When PbInO2Cl (I4mm) is calculated with rev-vdW-DF2, the formation energy is -1.30 eV/atom.
When marcasite-type RuAs2 is calculated with r2SCAN+rVV10, the formation energy is -0.47 eV/atom.
We ran r2SCAN on BiCuMnO6 (P312) and found that its formation energy is -1.14 eV/atom.
When Ba3BiBO3 (P-421m) is calculated with r2SCAN+rVV10, the formation energy is -2.48 eV/atom.
We ran r2SCAN+rVV10 on TiOCl2 (C2/m) and found that its formation energy is -2.45 eV/atom.
We ran LDA on Y2Be2SiO7 (P-421m) and found that its formation energy is -3.54 eV/atom.
When CaCuAl2 (Cmcm) is calculated with r2SCAN, the formation energy is -0.30 eV/atom.
We ran r2SCAN on ErLuCl6 (R-3) and found that its formation energy is -2.57 eV/atom.